DFT results

We ran HLE16 on the (001) surface of LiAlH4 (I41/a) (10.4 Å film) and found that its electron affinity χ is 2.50 eV.